TiIn, (001)-oriented slab, film thickness ca. 10 Å, Miller–Bravais indices {10-10} in the hexagonal parent, Ga substitution at the outermost In positions by PBEsol → electron work function 4.64 eV
Co3Cu2Al8 in Cmmm by r2SCAN → DOS within ~0.4 eV of E_F 0.352 states/eV per atom
Zr2PtGe, (010)-oriented slab, thickness ≈ 8 Å, indices referred to the ordered cell by HISS → DOS within ~0.2 eV of E_F 0.478 states/eV per atom
lisiguangite (CuPtBiS3), (001)-oriented surface, 6.2 Å thick by r²SCAN+D3(BJ)-ATM+SOC → conduction band minimum below the vacuum level 4.33 eV
Ba5Ag2Sn in Fmmm, neutral Sn vacancy, 32-atom cell by PBEsol → DOS within ~0.4 eV of E_F 0.981 states/eV per atom
Sn5Ge4Si3 in Cm by HSEsol → DOS within ~0.4 eV of E_F 0.074 states/eV per atom
BaRh2GeP, (100)-oriented slab, thickness t ≈ 8 Å by r2SCAN → electron work function 3.90 eV
Ge3SeTe2 in P3m1 by r2SCAN → lattice constant a 4.104 Å, c-axis lattice parameter 10.85 Å, mass density 5.791 g/cc, average nearest-neighbour interatomic distance 2.754 Å, min. internuclear distance 2.671 Å
(0001)-oriented TaRh3 surface in P63/mmc, 6.6 Å thick by PBEsol → DOS within ~0.2 eV of E_F 1.080 states/eV per atom
(100)-oriented Sc2BiO surface in P4/nmm, 10.5 Å thick by HSE06 (remark: doubtful: it includes the strain energy of another functional's geometry) → E_surf 0.92 J/m2
Ni5Ga2Sb in I4/mmm, neutral Sb vacancy defect, 32 atoms per supercell by PBEsol → DOS within ~0.4 eV of E_F 0.690 states/eV per atom
Sb2Se2Te in R3m, Zr substituting for Sb (next to 6 Se), 1 in 14 by rVV10 → substitution energy -2.34 eV
BaPd2Al5 in Immm, (010) surface, 11.0 Å film by r2SCAN → electron work function 3.47 eV
(110)-oriented Zr2Ru3PdSi3 surface in Amm2, 3.5 Å thick by PBEsol → electron work function 4.08 eV
TaPt7 in C2/m, neutral Ta on the Pt site (next to 9 Pt and 3 Ta), 32 atoms per supercell by HSE06 → DOS within ~0.4 eV of E_F 0.478 states/eV per atom
SbAs2Se6 in C2/c by PBEsol (remark: without LO-TO splitting) → maximum zone-center phonon frequency (no LO-TO splitting) 233 cm^-1